Calculated properties

Crystal & Symmetry & Case & Method & Frequency at 50% cumulative lattice thermal conductivity for 100 nm grains [cm⁻¹] & Frequency at 90% cumulative lattice thermal conductivity for 100 nm grains [cm⁻¹] \\
\hline
YbBi2O4I & P4/mmm & at 300 K & r²SCAN & 74 & 309 \\
Cr4AlAgSe8 & F-43m & temperature: 300 K & r²SCAN & 48 & 127 \\
CeS2 & Pnma & temperature: 300 K & r²SCAN & 63 & 135 \\
spinel CdY2Se4 & Fd-3m & temperature: 600 K & r2SCAN+rVV10 & 37 & 113 \\
Ga2S3 & I41md & at 300 K & r2SCAN+rVV10 & 52 & 174 \\
Ba2CuO2Se & P4/mmm & at 300 K & r²SCAN & 79 & 240 \\
CuPt2S4 & P2/m & at 300 K & r²SCAN & 60 & 125 \\
chromatite (CrCaO4) & - & temperature: 300 K & r²SCAN & 84 & 201 \\